DFT results

Calculations on H2O adsorbed on the Al/Sc-terminated Al3Sc(111) surface with RPBE//rev-vdW-DF2 (remark: the same calculation in rev-vdW-DF2 missed its lab check on binding energies) yield a ΔG of adsorption at 200 °C and a pressure of 10 Pa, harmonic adsorbate model of 0.62 eV, a ΔG of adsorption at 300 °C and a pressure of 10 Pa, harmonic adsorbate model of 0.82 eV and a ΔG of adsorption at 400 °C and a pressure of 10 Pa, harmonic adsorbate model of 1.02 eV.

With r²SCAN + Landauer transport, we obtain for the Si-terminated fluorite NiSi2(111)/N/Si-terminated fluorite NiSi2(111) junction with 8 N atoms/nm² (stack order from bottom to top, close-packed directions parallel, twin-related electrodes) (remark: this method missed its lab check on sharp joins of pure metals; an idealized interface; a lower structure may exist) a resistance-area product of 6.71 fΩ m², a mean electron reflection probability of 79.3 % and a G/A (Landauer) of 0.1182 ×10¹⁵ S/m².

Calculations on Cp adsorbed on Ni/Si-terminated NiSi(111) precovered with 13.0 Si per nm² (1.16 nm² surface supercell) with rev-vdW-DF2 (remark: this method missed its lab check on clean surfaces) yield a ΔE_form (ref. CH4(g) and H2(g)) of 5.21 eV and an adsorption energy difference from the bare surface (positive if weaker) of 0.93 eV.

Calculations on a Ga atom (with a share of the trapped electrons; neighbours O at 1.86, 1.87 and 1.96 Å; nearest metal Zn at 2.47 Å; 4.33 Å from the defect) at an O vacancy holding one H (charge -1; as H on metal; the missing O was bonded to 2 In and 2 Zn; nearest metals Zn at 2.0 Å, In at 2.1 Å, In at 2.3 Å, Zn at 2.4 Å and Ga at 2.7 Å) in amorphous In-Ga-Zn oxide (In:Ga:Zn = 2:1:2) with LAK on r²SCAN geometries (remark: such values missed their lab check; a learned potential made the glass; it may ionize in a larger cell; metals trap two of the electrons, and in HSE06 such forms are almost never as stable as charge +1) yield a gallium-71 quadrupolar coupling C_Q of -28.4 MHz and an EFG tensor asymmetry of 0.68.

With HSE06, we obtain for N_O in amorphous In-Ga-Zn-O (In:Ga:Zn = 2:2:1) (mean across 4 sites, local environment of the replaced O: 1 × In + 2 × Ga) (remark: a learned potential made the glass; not checked against measurements, and a related check on crystals missed) a (+/-) CTL above the VBM of 1.55 eV.

With r²SCAN with semicore states, we obtain for an O atom (bonded to 1 In and 3 Zn at 2.01 to 2.15 Å) in amorphous In-Zn oxide (In:Zn = 1:5) (defect-free, quenched sample 2) (remark: such values missed their lab check; a learned potential made the glass) an electric quadrupole coupling constant C_Q of the O-17 nucleus of -1.37 MHz.

Calculations on the band of the C-H stretch of CH3 bonded to N (the higher in wavenumber of 2 such; 2 modes per cell) at the reacting site after the step N-H* + SiMe3(NMe2) → N-SiMe2(NMe2)* + CH4 on (0001)-oriented β-Si3N4 with 6.0 NH2 and 6.0 NH surface species per nm² (1.5 nm² supercell) with r²SCAN+rVV10 (remark: such values missed their lab check in r2SCAN+rVV10; the product may have lower forms) yield a harmonic frequency ω of the band's lowest-frequency mode of 2984 1/cm and an upper end of the band's harmonic frequency range of 3004 1/cm.

With r2SCAN, we obtain for an O atom (bonded to 1 Ga and 3 Zn at 1.86 to 2.03 Å) in amorphous InGaZnO_x (In/Ga/Zn molar ratio 1/3/6) (defect-free quenched configuration #2) (remark: such values missed their lab check; a learned potential made the glass) an electric quadrupole coupling constant C_Q of the O-17 nucleus of -1.66 MHz and an EFG tensor asymmetry of 0.78.

With r2SCAN, we obtain for the fcc Cu Σ17(410)[001] STGB with a solute Co atom (optimal segregation site, A = 0.79 nm² per solute atom) a distance from the Co solute to the nearest Cu atom of 2.59 Å, a QTAIM charge of the Co solute of 0.32 e, a Hirshfeld magnetic moment of the cobalt solute of 1.99 μB and a Voronoi polyhedral volume of the Co solute atom of 14.5 Å³.

With rev-vdW-DF2, we obtain for HN(CH3)2 adsorbed on the Co/Si-terminated CoSi2(110) surface a d_min(N–Co), adsorbate N to surface Co of 2.11 Å and a C–N bond length in the adsorbate of 1.48 Å.

With r²SCAN+rVV10//rev-vdW-DF2, we obtain for the reaction C2H5* + O* → C2H4* + OH* on the Rh(211) surface (remark: not checked against measurements; the slab's lower magnetic state isn't used) a reaction energy E_rxn, non-interacting separate adsorbates of -0.63 eV.

Calculations on a surface Ir atom (bonded to 9 Ir, and to 2 N of the adsorbate; 0.3 Å above the adsorbate-free surface's top heavy atom) beside the adsorbed product of the step N2H4 → NH2* + NH2* (N2H4 dissociates at its N-N bond) on bare Ir(111) (coverage 0.98 per nm²) with PBEsol ΔSCF on r²SCAN+rVV10 geometries (remark: the product may have lower forms) yield an Ir 4f7/2 BE (vs. EF, one-point calibration to experiment) of 60.95 eV and an Ir 4f7/2 CLS relative to the substrate component of 0.14 eV.

With RPBE, we obtain for Ti substituting for Al at the Σ5 (310)[001] symmetric tilt grain boundary in CsCl-type IrAl (one solute atom per 0.85 nm²) (remark: not checked against measurements) a minimum segregation energy over all sites, relative to a substitutional site in bulk IrAl (negative if bound) of -0.52 eV.

Calculations on (2,4-dimethylpentadienyl)(ethylcyclopentadienyl)ruthenium adsorbed on a full inhibitor layer of acetic acid (bound by AcOH + OH* → C2H3O2* + H2O; 3.4 per nm²) on a-SiO2 slab with 4.1 surface OH per nm² (1.45 nm² surface unit cell) with r²SCAN+rVV10 (remark: crowded by its periodic images; one patch of a glass that a learned potential made; the slab has a lower form) yield a shortest H–O distance between the molecule and an inhibitor (H in the molecule, O in the inhibitor) of 2.45 Å, a z(Ru, precursor) − z(top heavy atom, undisturbed layer) of 0.9 Å and a total Bader charge of the adsorbed molecule of 0.01 e.

With a mean-field microkinetic model on RPBE//rev-vdW-DF2 (worse than guessing on published processes), we obtain for thermal atomic layer deposition of PtSi on the silicon-terminated PtSi(011) surface (lattice parameters b < a < c) from Pt(CH3)2(CO)2 followed by SiH4 and then H2 (doses: 10 Pa for 2 s then 100 Pa for 10 s then 100 Pa for 10 s, with 5 s purges) (remark: this model missed its lab check; growth from the precursor alone may be false; the model has no sink for the precursor's carbon, so any that stays limits growth; saturation is unsure, as dense layers rebuild the surface; no growth of PtSi, with solid C favoured; that may be false, as this functional puts deposition too far uphill; not yet steady) a net growth per cycle (GPC) of Pt at 300 °C of 0.097 atoms/nm² and a net growth per cycle (GPC) of Si at 300 °C of 0.096 atoms/nm².

With harmonic transition-state theory on r²SCAN+rVV10//rev-vdW-DF2, we obtain for the dissociation of adsorbed Al(C2H5)2F into adsorbed Al(C2H5)F and C2H5 on the Al-terminated Al3Ta(110) surface (remark: the same calculation in rev-vdW-DF2 missed its lab check on barriers) a log10 of the forward rate constant in s⁻¹ at 200 °C of 10.1, a log10 of the forward rate constant in s⁻¹ at 300 °C of 10.8, a log10 of the forward rate constant in s⁻¹ at 400 °C of 11.4, a lg(k_rev/s⁻¹) at 300 °C, site-normalised, unit coverages of 13.1 and a log10 of the reaction probability per gas-surface collision at 300 °C of 0.0.